{"compound": "Mg2GaPN4", "space_group": "Pmn2_1", "method": "DD-r²SCANH with spin-orbit coupling", "calculated band gap [eV]": 5.00}
{"compound": "Nd2O2(O2)", "space_group": "C2/m", "method": "HSE06", "remark": "4f levels left out", "calculated least direct gap [eV]": 5.44}
{"compound": "Cd2AuAlS4", "space_group": "Fmm2", "method": "r2SCAN", "density [g/cm³]": 5.11, "energy above competing phases [meV/atom]": 57, "cohesive energy [eV/atom]": 3.39}
{"compound": "Ag24Mg7TiF48", "space_group": "P-1", "method": "HSE06", "calculated band gap [eV]": 0.00}